First-principles data

the reaction Al(N(CH3)2)2(Cp)* → Al(N(CH3)2)2* + (Cp)* on Al-terminated NiAl(100) by rev-vdW-DF2 => Al–C distance in the transition state, breaking bond 2.49 angstrom, transition-state imaginary-mode wavenumber with immobile slab atoms, sign dropped 328 cm^-1, net QTAIM charge on the adsorbate in the transition state -2.97 e, E_ZPE(TS) − E_ZPE(IS) -0.12 eV
bond scission in Al(C2H5)3* to give Al(C2H5)2* and C2H5* on Al-terminated RuAl(100) with a pre-existing Cl adlayer of 5.6 atoms per nm², 1.07 nm² cell by rev-vdW-DF2 (remark: the search may have missed a lower arrangement of the layer) => Al–C distance in the transition state, breaking bond 3.42 angstrom, transition-state imaginary-mode wavenumber with immobile slab atoms, sign dropped 64 cm^-1, net QTAIM charge on the adsorbate in the transition state 0.09 e, E_ZPE(TS) − E_ZPE(IS) -0.03 eV